Simulation summary

1. the reaction CH3CH2I* → C2H5* + I* on Mo(110) precovered with 2.3 acac per nm², 1.75 nm² cell, acac: acetylacetonate: optB88-vdW//rev-vdW-DF2 (remark: the same calculation in rev-vdW-DF2 missed its lab check on clean surfaces' barriers; the layer has a lower arrangement that the search missed) E_a from the adsorbed reactant 0.71 eV
2. fluorinated monoclinic HfO2(-111) surface at a F coverage of 18.3 nm⁻², reaction Hf(Me2amd)2* + 2 F* → Hf vacancy + HfF2(Me2amd)2(g) (Me2amd = N,N'-dimethylacetamidinate) at a top Hf atom (originally bonded to 6 F; already out on the surface, 6.3 Å from its lattice site), 1.31 nm² cell of a rebuilt version of the surface: rev-vdW-DF2//r2SCAN+rVV10 (remark: not checked against measurements; includes a rearrangement of the surface; the surface has many rebuilt forms, and lower ones may exist; the surface is metastable, as it has a lower form) E_des(etch product) 3.18 eV
3. gaseous Co(SiCl3)(CO)2, name: dicarbonyl(trichlorosilyl)cobalt: G0W0@ωB97X-D3(BJ)//ωB97X-D3(BJ) (remark: not checked against measurements; a ground state's spin is unsure) binding energy of occupied level 19 counted down from the HOMO, degenerate levels counted once 13.0 eV, binding energy of occupied level 20 counted down from the HOMO, degenerate levels counted once 13.1 eV, binding energy of occupied level 21 counted down from the HOMO, degenerate levels counted once 13.9 eV, binding energy of occupied level 22 counted down from the HOMO, degenerate levels counted once 13.9 eV, binding energy of occupied level 23 counted down from the HOMO, degenerate levels counted once 14.0 eV, binding energy of occupied level 24 counted down from the HOMO, degenerate levels counted once 15.7 eV
4. 4H-CSi (space group P63mc, #186), carbon–carbon complex (C_Si–C_Si), 4H structure, charge state +2, at the silicon site coordinated by 4 carbon atoms at 1.88 to 1.89 Å: r²SCAN Bader charge on a single C atom at 1.5 Å from the defect centre -1.16 e, partial charge q from Bader analysis of one C atom 1.7 Å away from the defect center, the lower in signed value of 2 types there -0.02 e, Bader charge of one C atom 1.7 Å from the defect center (higher value of the 2 types at that distance) 0.06 e, average Bader charge of 2 C atoms 2.1 Å from the defect center -1.79 e, average Bader charge of 2 C atoms 2.4 Å from the defect center -1.93 e, average Bader charge of 2 Si atoms 2.4 Å from the defect center 2.67 e
5. glassy La2Si2O7, reaction Si-O + NH3 → Si-NH2 + H-O of one molecule with one Si-O bond, on average for 2 bonds taken as representative: PBE0-D3(BJ) on r2SCAN+rVV10 geometries (remark: barely checked against measurements; a learned potential made the glass; probably about 0.2 eV too low, to judge by coupled cluster on molecules; the search is unsure in glasses with a metal; at some sites the attacked bond doesn't fully break; a higher saddle may lie on the way; at some sites it includes a lasting rearrangement of the glass) relative TS energy ΔE_TS (w.r.t. the gas-phase reactant and guest-free glass) 2.17 eV
6. HBr on H-terminated GaN(0001) with 0.75 ML H relative to the top-layer Ga atoms, coverage 0.95 per nm², reacted: split into Br (on Ga) and H2 (with H from the surface, unbound), 1 Br-H bond opened: HSE06-D3//r2SCAN+rVV10 (remark: not checked against measurements; the slab has an unscreened polarization field; other products may be lower) energy of reactive adsorption from the gas phase, negative for exothermic adsorption -1.63 eV
7. wurtzite AlN (space group P63mc, #186), gallium–vacancy complex (Ga_Al–Va_N), charge -2, spin 1/2, about Cs symmetry, nucleus: Al with 3 N at 1.94 to 1.96 Å, 2.71 Å from the atom with the most spin, mean of 2 alike: DD-PBE0 on HSE06 geometries (remark: the isotropic part lacks core polarization) ²⁷Al isotropic hyperfine coupling constant 337 MHz, ²⁷Al dipolar hyperfine coupling b (A_∥ = a_iso + 2b) 19.7 MHz
8. a-InGaZnO4 cooled at a rate of 3 × 10¹² K/s, In atom (with a share of the trapped electrons; neighbours O at 2.12, 2.22, 2.27 and 2.33 Å; nearest metal In at 2.86 Å; 1.78 Å from the defect) at an O vacancy holding one H (charge -1; as H on metal; the missing O was bonded to 2 In and 1 Zn; nearest metals In at 1.8 Å, In at 1.9 Å, Zn at 2.2 Å, Ga at 3.3 Å and Zn at 3.5 Å): LAK ΔSCF on r2SCAN geometries (remark: not checked against measurements; a learned potential made the glass; it may ionize in a larger cell; metals trap two of the electrons, and in HSE06 such forms are almost never as stable as charge +1; without the cell's charged background, about 0.2 eV higher per unit of positive charge) In 3d XPS binding energy shift vs. the mean over In atoms in the defect-free film -0.61 eV
9. intermediate in the aqueous cleavage of the Si-O bond of Si-OH at a bridgehead of the cage Si(OSiH2O)3SiH (a cluster model of SiO2) by acid hydrolysis with H3O⁺, 3 further explicit waters, etchant at 1 mol/L, associative path; at this point: adduct: ωB97M-V/SMD//B3LYP-D4 Wiberg bond order between the central Si and the leaving O 0.36, IAO charge on the central Si atom 1.90 e, leaving O atom charge (IAO) -0.69 e
10. reaction Co(tmeda)(C2H4)* → Co(tmeda)* + C2H4* on Co(0001), tmeda: tetramethylethylenediamine: rev-vdW-DF2 (remark: this method puts whole depositions too far uphill) reaction energy E_rxn, non-interacting separate adsorbates -0.52 eV
11. amorphous GaZnO_x (Ga/Zn = 1/2), O atom (bonded to 3 Ga; 2.05 Å from the defect) at an O vacancy with one H 2.8 Å away (charge -1; as H on metal; the missing O was bonded to 3 Ga; the metals nearest to the vacant site are Ga at 1.5 Å, Ga at 1.6 Å, Ga at 2.5 Å, Zn at 3.3 Å and Zn at 3.7 Å): r²SCAN (remark: such values missed their lab check; a learned potential made the glass; metals trap two of the electrons, and in HSE06 such forms are almost never as stable as charge +1) nuclear quadrupole coupling constant C_Q of ¹⁷O 5.66 MHz, electric field gradient asymmetry parameter 0.31
12. threefold-coordinated Si defect (bonded to three Si) to which Br is added, near the interface of HfO2 on (001)-oriented Si, in the silicon, 0.6 Å away from interface 1 with HfO2, top (001) face: r²SCAN (remark: one site in one model; the site was built around H, so may be tight; a lower structure may be missing; not checked against measurements) E_bind of Br (isolated-atom reference, positive = stable against loss of the atom), same charge 0 with and without the atom 2.35 eV, bromine binding energy referenced to the free atom for a Fermi level at the silicon valence band edge (positive when bound) 2.35 eV, binding energy referenced to a single Br atom in vacuum (Fermi level midway between the Si VBM and CBM, positive for exothermic binding) 2.35 eV, binding energy E_b with respect to a free Br atom (E_F at the Si CBM, E_b > 0 if bound) 2.22 eV
13. amorphous mixed oxide of indium, gallium and zinc in the atomic proportions 1:3:6, Zn atom (neighbours O at 1.89, 1.95, 1.97 and 2.00 Å; nearest metal Ga at 3.10 Å; 3.9 Å from the defect) at an O vacancy holding one H (charge 0; as H on metal; the missing O was bonded to 4 Zn; nearest metals Zn at 1.8 Å, Zn at 2.2 Å, Zn at 2.8 Å, Zn at 2.9 Å and In at 3.4 Å): LAK on r2SCAN geometries (remark: not checked against measurements; a learned potential made the glass; it may ionize in a larger cell; the isotropic part lacks core polarization; this form is never the stable one in HSE06) a_iso(⁶⁷Zn) 14.3 MHz, principal ⁶⁷Zn HFCC (smallest in magnitude) 13.4 MHz, principal ⁶⁷Zn hyperfine coupling constant of intermediate magnitude 13.7 MHz, principal ⁶⁷Zn HFCC (largest in magnitude) 15.8 MHz
14. HfO2 in its antipolar Pbca polymorph with 12.5% of the cation sites occupied by La, 3.12% O vacancies for compensation and a layered dopant arrangement filling adjacent cation planes in turn normal to the polar phase's c direction, Hf28La4O62 supercell, cell shape and volume relaxed to zero stress: HSE06 on r2SCAN+rVV10 geometries (remark: not checked against measurements; the polar phase is strongly distorted) HOMO energy relative to the polar Pca2_1 phase, anion-aligned -0.04 eV, conduction band minimum relative to that of the polar Pca21 phase (aligned at the anions) 0.19 eV
15. amorphous Al2O3 film surface carrying 7.2 fluorine atoms per nm², ligand transfer F* + SiCl(CH3)3 → Cl* + SiF(CH3)3, which hands Cl to a top Al atom (originally bonded to 2 O and 2 F), simulation cell with a 1.11 nm² cross-section parallel to the surface: rev-vdW-DF2//r2SCAN+rVV10 (remark: not checked against measurements; one patch of a glass that a learned potential made; the surface is metastable, as it has a lower form) energy of the most strongly bound state found relative to the separated reactants -1.22 eV, ΔE from the most strongly bound state found to the isolated products 1.11 eV
16. α-cristobalite SiO2(101) with a surface NH2 density of 4.9 nm⁻², etch step (*O)SiF3 + H2O(g) → *OH + SiF3(OH)(g) (H2O breaking the last Si-O back bond; once the site has reacted with 2 HF), computational cell spanning 1.63 nm² in the surface plane: r2SCAN+rVV10 (remark: not checked against measurements; a better way to the gas may need less; the surface is metastable, as it has a lower form) desorption energy of the gas-phase product 0.84 eV
17. zircon-type HfO4Si, silicon-site copper: HSE06 (remark: less sure for a partly filled d or f shell; the host's gap may be too narrow; this method missed its lab check) trap level E_t − E_v (−2/−3) 5.66 eV, trap depth E_c − E_t (−2/−3) 1.58 eV
18. the reaction SiH2I2* → SiH2I* + I* on Ru/Si-terminated CsCl-type RuSi(110) precovered with 5.1 I per nm², 0.97 nm² cell: rev-vdW-DF2 (remark: not checked against measurements) reaction energy E_rxn, non-interacting separate adsorbates -0.40 eV
19. amorphous indium zinc oxide (In:Zn = 2:1 in atomic ratio) with interstitial hydrogen, model 8 (168 atoms/cell): HISS + transition-state theory with r2SCAN prefactors (remark: a learned potential made the glass; the activation energy is too high, to judge by measurements; corrected for the glass's own relaxation) log10 of the defect diffusivity in cm²/s, charge +1, 100 °C -18.5, log10 of the defect diffusivity in cm²/s, charge +1, 200 °C -14.7, log10 of the defect diffusivity in cm²/s, charge +1, 300 °C -12.2, log10 of the defect diffusivity in cm²/s, charge +1, 400 °C -10.5
20. amorphous GaZnO_x (Ga/Zn = 2/1), O atom (neighbours Ga at 1.85 Å (which has 4 O), Ga at 1.88 Å (4 O), Zn at 1.97 Å (4 O)), quenched sample #8, defects: none, rearranged to lower energy, broadening: 1 eV, energy calibration: measured ZnO peak: LAK with a full core hole on r2SCAN geometries (remark: not checked against measurements; a learned potential made the glass) oxygen K-shell absorption cross-section σ at the spectrum's only peak 1.33 Mb
21. amorphous Ga-Zn oxide (Ga:Zn = 1:1), O atom (bonded to 2 Ga and 1 Zn at 1.86 to 1.97 Å), defect-free, quenched sample 6: LAK on r2SCAN geometries (remark: such values missed their lab check; a learned potential made the glass) nuclear quadrupole coupling constant C_Q of ¹⁷O 4.82 MHz
22. AlN (P63mc) with Sn on 2.78% of the Al sites (1.3×10²¹ cm⁻³), periodic array of neutral dopants, at the undoped r2SCAN lattice: r²SCAN (remark: not checked against measurements) average relative change in lattice parameter for an unconstrained cell 0.521 %, fractional change in the c lattice constant if the supercell were relaxed 0.786 %, in-plane lattice strain (⊥ c) on relaxing the cell 0.389 %, Δa/a per unit doping concentration 3.91 Å3, theoretical energy gap change attributable purely to doping-induced lattice strain -0.122 eV
23. LaF3(0001), ligand transfer F* + BCl3 → Cl* + BFCl2, which hands Cl to a top La atom (originally bonded to 9 F), 1.33 nm² cell: rev-vdW-DF2//r2SCAN+rVV10 (remark: r2SCAN+rVV10 missed its lab check on barriers; a more strongly bound state lies off this path) overall barrier including desorption (largest rise from any state to a later one) 0.41 eV
24. amorphous mixed oxide of indium, gallium and zinc in the atomic proportions 1:2:1, O atom (bonded to 1 In and 3 Ga; 2.67 Å from the defect) at an O vacancy (charge 0; the missing O was bonded to 1 In and 3 Ga; nearest metals Ga at 1.4 Å, In at 2.0 Å, Ga at 2.3 Å, Ga at 2.6 Å and Ga at 3.5 Å): r²SCAN (remark: not checked against measurements; a learned potential made the glass; with the core hole its sign may differ) initial-state O 1s core-level binding energy shift relative to the O average in the defect-free film 0.58 eV, initial-state oxygen 1s core-electron binding energy minus that of the same atom without the defect 0.18 eV